DFT results

Cu2HgGeSeS3 (Cm), Cu vacancy by HSE06 => transition level above valence band (0/-1) 0.04 eV, transition level below conduction band (0/-1) 0.90 eV